First-principles data

When PtNiGe [Pmmn] is calculated with LDA, the near-Fermi-level density of states (DOS, window half-width ≈ 0.4 eV) is 0.486 states/eV per atom.
When Sn2SSe3 [P2/m] is calculated with LAK (remark: doubtful: it includes the strain energy of another functional's geometry), the enthalpy of formation is -0.35 eV atom⁻¹.
We ran PBEsol on Bi substituting for Se in a sheet of Al2TeSe (1 in 9) and found that its lattice constant a is 3.938 angstrom, its vertical distance between the top and bottom atoms is 5.107 angstrom, its mean dopant-site bond length (CN = 3) is 2.702 angstrom and its relative variation of the area per atom is 2.128 %.
When a (10-10)-oriented surface of α-Hf (5.5 Å film) is calculated with PBEsol, the surface energy is 2.05 J/m².
When W2S3Te [Pmn21] is calculated with r2SCAN+D3(BJ), the bulk modulus B is 55 GPa.
We ran LAK on a (010) surface slab of ScInN2 (about 9 Å thick, with Y for the outermost Sc) and found that its VBM depth below vacuum is 3.59 eV.
We ran PBE on MgZnSiO4 [Imma] and found that its volume is 9.8 Å3/atom.
When neutral germanium on the tin site in Sn2GeSi5 [Cmm2] (32-atom cell, from the pure elements) is calculated with r2SCAN, the formation energy E_f is -0.29 eV.
We ran LDA on a neutral tellurium-site vacancy (3-fold site) in SnSb2Te4 [R-3m] (28-atom cell) and found that its calculated largest Eg near the Fermi energy is 0.236 eV and its calculated ε(lowest unoccupied) − ε(highest occupied) is 0.236 eV.
When WAl5 [P6322] is calculated with revPBE, the near-Fermi-level density of states (DOS, window half-width ≈ 0.4 eV) is 0.177 states/eV per atom.
When a (0001)-oriented surface of Fe4Co [R-3m] (4.1 Å film) is calculated with PBE, the magnetization M is 2.60 μ_B/atom.
When willemite-II Si3N4 [I-43d] is calculated with PBE+D2, the calculated largest Eg near the Fermi energy is 4.087 eV and the calculated ε(lowest unoccupied) − ε(highest occupied) is 4.087 eV. When Si3N4 (amorphous) is measured, the band gap is 5.0 eV (298 K).